* LaPdCuSn2 (#11): r2SCAN+SOC (remark: doubtful: it includes the strain energy of another functional's geometry) energy of formation -0.69 eV per atom
* Ta2N (#162), (10-11) slab, 10.0 Å film: HSE06 (remark: doubtful: it includes the strain energy of another functional's geometry) surface energy 3.13 J/m²